First-principles data

G0W0 with spin-orbit coupling predicts that Ga2Se5 in No. 12 has a calculated band-gap energy of 1.8 eV.
HSE06 predicts that ReSi23O48 in No. 1 has a calculated band-gap energy of 2.4 eV.
r²SCAN+D4 predicts that zinc telluride in No. 129 has a calculated band-gap energy of 0.8 eV. In the lab, ZnTe (zinc blende, F-43m) shows a band gap of 2.25 eV.
r2SCAN predicts that Mg2GeSiN4 in No. 82 has a calculated band-gap energy of 4.0 eV.
DD-RSH-CAM with spin-orbit coupling predicts that LiNbO3-type ZnSnO3 in R3c has a calculated band-gap energy of 4.4 eV. When it is measured, the band gap is 3.4 eV.
HSE06 gives Hg2GeSiP4 in I-4 a calculated band-gap energy of 1.4 eV.
r²SCAN+rVV10 gives Pr4C2Br5 in No. 12 (remark: 4f levels left out) a calculated band-gap energy of 0.0 eV.
HSE06 gives luzonite-type Ga3InP4 in No. 215 a calculated band-gap energy of 2.0 eV.